Simulation summary

compound; symmetry; method; remark; mean electron mass [electron masses]
perovskite potassium zinc fluoride; Pm3̄m; r²SCAN+D3(BJ); -; 0.46
Ga6TeSe5; Cm; r²SCAN+D3(BJ); doubtful; 0.14
Hf₂TiSnO₈; Immm; DFT-r2SCAN; -; 0.84
AlInN₂; R3m; DFT-PBEsol; -; 0.13
2H-molybdenum ditelluride; -; rev-vdW-DF2; -; 0.55
PbCdSSe; R3m; vdW-DF-cx; -; 0.21
HgZn₃Te₃Se; Cm; revPBE; -; 0.06
PAsO₄; Pnma; GLLB-SC; -; 1.28
SnSiO4; Pc; DFT-PBEsol; -; 0.58
Zn5SeTe4; I-4; PBEsol+U; -; 0.10
Sn₂SiGeO₈; Immm; DFT (LDA); -; 0.25
Hf₄As₂O₄BrCl; P1; DFT-PBE; -; 0.99